reaction MoCp2Cl2* + SiH3* → MoCp2Cl* + SiH3Cl* on Mo(110) by r²SCAN+rVV10//rev-vdW-DF2 (remark: the same calculation in rev-vdW-DF2 missed its lab check; the barrier may be far too high, as the path may not begin at the reactant's lowest pose; only an estimate, as no saddle converged) -> barrier height from the separately adsorbed reactants 1.79 eV
cyclo[CCCH$_{2}$CH$_{2}$CCHCH$_{2}$CH](ads) + O(ads) → cyclo[CCCH$_{2}$CHCCHCH$_{2}$CH](ads) + OH(ads) on Ir(111) by optB88-vdW//rev-vdW-DF2 (remark: the same calculation in rev-vdW-DF2 missed its lab check; the barrier may be too low, as DFT didn't follow the whole path) -> barrier height from the separately adsorbed reactants 1.55 eV
CH$_{2}$C(CH)CH$_{2}$O* + O* → CH$_{2}$C(C)CH$_{2}$O* + OH* step on the (10$\bar{1}$5) surface of Ru by optB88-vdW//rev-vdW-DF2 (remark: the same calculation in rev-vdW-DF2 missed its lab check) -> barrier height from the separately adsorbed reactants 1.17 eV
CHCHCH* + O* → CHCHC* + OH* step on the (211) surface of Rh by r²SCAN+rVV10//rev-vdW-DF2 (remark: the same calculation in rev-vdW-DF2 missed its lab check; the slab's lower magnetic state isn't used) -> barrier height from the separately adsorbed reactants 1.16 eV
reaction NH* + O* → OH* + N* on Al-terminated Al$_{3}$Ta(110) by optB88-vdW//rev-vdW-DF2 (remark: the same calculation in rev-vdW-DF2 missed its lab check) -> barrier height from the separately adsorbed reactants 1.20 eV